Ca3MgF8 [Cmmm, orthorhombic], -3% (010) biaxial strain, out-of-plane dimension fixed; HSE06@PBE; calculated band-gap energy: 8.92 eV
HfSnSSe3 [P3m1, trigonal], at a pressure of 1.5 GPa; B3LYP; calculated band-gap energy: 1.29 eV
CuBiS2 [Pnma, orthorhombic]; HSE03; calculated band-gap energy: 1.10 eV [measured: band gap 1.65 eV]
ordered Ni2Ge1.5Si1.5 [P-6m2, hexagonal]; DFT-LDA; calculated band-gap energy: 0.00 eV